DFT results

crystal  space group  method  magnetic moment per atom [μ_B/atom]
Zn2Ga2Te5  Imm2, No. 44  r²SCAN  0.0
LiZnNb3O9  P3c1  r²SCAN  0.0